DFT results

Al2GaP3 (R3) / HSE06 hybrid DFT / formation energy -0.7 eV/atom